1. GeAsSe(001) [Pnna] with a SnTe(100) [Fm-3m] overlayer: r2SCAN+rVV10 with HSE06 band edges valence-band edge of SnTe above that of GeAsSe 1.85 eV, conduction-band edge of SnTe above that of GeAsSe -0.175 eV